- MgSn5Se6 (C2/m): MACE-MPA-0 (machine-learned potential) compression modulus 44 GPa
- BeCdSeTe (P4̄m2): DFT-PBEsol compression modulus 56 GPa
- ordered Mg₀.₂₅Zn₀.₇₅S₀.₂₅Te₀.₇₅ (R3m): DFT-PBEsol compression modulus 49 GPa
- LiAgSc2Se4 (I-4): DFT-PBEsol compression modulus 41 GPa
- Ag₃Cd (Pm3̄m), using the Ag₃In cell parameters: optPBE-vdW compression modulus 68 GPa
- Nb₄Ru₅Al (P4/mmm): PET-OMat-S (machine-learned potential) compression modulus 219 GPa
- ordered Hf₀.₈Zr₀.₂SSe (P3m1): SevenNet-0+D3(BJ) (machine-learned potential) compression modulus 42 GPa
- CoPtAgCu (Pmm2), using the CoNiAgCu cell parameters: DFT-PBEsol compression modulus 299 GPa
- NaGaTe₂ (I4/mcm): DFT-r2SCAN compression modulus 24 GPa
- ordered LiAl₀.₅Ga₀.₅S₀.₅Se₁.₅ (P1): MACE-MPA-0 (machine-learned potential) compression modulus 35 GPa
- Ta₂PtNiCu₂Al₂ (P4̄m2): DFT-r2SCAN compression modulus 199 GPa
- Li₄Zn₃ (P6/mmm): WC compression modulus 46 GPa
- YAgPb (P6₃/mmc): DFT-HSE06 compression modulus 67 GPa
- Nb₃W₆Mo₂ (C2/m): PET-OMat-S (machine-learned potential) compression modulus 254 GPa
- MnFePt₃Ni₃ (C2/m): DFT-HSE06 compression modulus 167 GPa
- ordered Mg₀.₂₅Cd₀.₇₅Se₀.₂₅Te₀.₇₅ (P3m1): DFT-PBEsol compression modulus 42 GPa